Calculated properties

DFT (PBEsol) gives InGa3N3As in P3m1 an E_f of -0.2 eV atom⁻¹.

MACE-MPA-0 (machine-learned potential) gives KBiZrTiO6 in Cm an E_f of -2.6 eV atom⁻¹.

DFT (PBEsol) predicts that BaAl2SnO6 in R32 has an E_f of -2.4 eV atom⁻¹.

PET-MAD-S 1.6 (machine-learned potential) gives GaAl2SbAs2 in P3m1 an E_f of -0.4 eV atom⁻¹.

DFT (LDA) predicts that NbReS4 in P-6m2 (remark: doubtful: it includes the strain energy of another functional's geometry) has an E_f of -0.9 eV atom⁻¹.

DFT (r2SCAN) predicts that Ta2O5 in Cmmm (remark: doubtful: it includes the strain energy of another functional's geometry) has an E_f of -3.1 eV atom⁻¹. In the lab, Ta2O5 (phase not stated) shows a formation enthalpy of -2040 kJ/mol, or -3.02 eV/atom (298 K).

PBE+D3(BJ) gives Al2BP3 in C2221 (C2221 ordering) (remark: doubtful: it includes the strain energy of another functional's geometry) an E_f of -0.4 eV atom⁻¹.

DFT (LDA) predicts that TlNiO3 in R3c (remark: doubtful: it includes the strain energy of another functional's geometry) has an E_f of -0.9 eV atom⁻¹.

DFT (PBEsol) gives cubic SrSnO3 in Pm-3m an E_f of -2.3 eV atom⁻¹.

SevenNet-l3i5 (machine-learned potential) predicts that La6PbSn in P4/mmm has an E_f of -0.5 eV atom⁻¹.

DFT (PBE) gives MnOTe in Imm2 (remark: doubtful: it includes the strain energy of another functional's geometry) an E_f of -0.8 eV atom⁻¹.

MACE-MPA-0 (machine-learned potential) gives Zr6CoAlSb in P-62c (remark: doubtful: it relaxed to a cell whose proportions differ from the given one's by over 8%) an E_f of -0.5 eV atom⁻¹.

DFT (PBE) gives Ag2CuIn in Pmm2 an E_f of 0.0 eV atom⁻¹.

DFT (PBEsol) predicts that Sr2CrMoO6 in Fm-3m has an E_f of -2.6 eV atom⁻¹.

PBEsol+D3(BJ) gives Li2CdSiTe4 in I-4 an E_f of -0.4 eV atom⁻¹.

DFT (PBEsol) predicts that V3Re in P4/mmm has an E_f of -0.3 eV atom⁻¹.

DFT (PBE) gives TiPdSi2 in Pmc21 an E_f of -0.5 eV atom⁻¹.

PBEsol+D3(BJ) gives antifluorite Na2S an E_f of -1.2 eV atom⁻¹. In experiments on it, the formation enthalpy is -372 kJ/mol, or -1.29 eV/atom (cubic, 298 K).

SCAN predicts that Cu2SrO2 in I41/amd (remark: doubtful: it includes the strain energy of another functional's geometry) has an E_f of -1.6 eV atom⁻¹.

DFT (PBEsol) gives Y3ScIn4B4N12 in P3m1 an E_f of -0.5 eV atom⁻¹.

DFT (PBEsol) predicts that CoNiSi4 in P4/mmm has an E_f of -0.5 eV atom⁻¹.

DFT (PBEsol) gives CdGa2SiO6 in P-6m2 an E_f of -1.6 eV atom⁻¹.

r2SCAN+rVV10 gives PbMg2SeTe2 in Cm (remark: doubtful: it includes the strain energy of another functional's geometry) an E_f of -0.8 eV atom⁻¹.

DFT (r2SCAN) gives LiAuTe in Fddd an E_f of -0.6 eV atom⁻¹.